Simulation summary

Q: What does r2SCAN+rVV10 give for the band of the Hf-O stretch of OH bonded to two Hf (mixed with the skeletal bend at Hf bonded to three Cl and two O; one mode per cell) at the reacting site after the step Hf-O-H* + HfCl4 → Hf-O-HfCl3* + HCl (earlier: HfCl4 binds at O-H and loses Cl as HCl, then H2O replaces the grafted group's Cl with OH, releasing HCl (three times)) on (101) surface of α-cristobalite SiO₂ with 4.9 Q³ silanols/nm² (1.6 nm² surface cell) (remark: such values missed their lab check in r2SCAN+rVV10; the product may have lower forms)?
A: The harmonic vibrational wavenumber ν̃ is 525 cm^-1.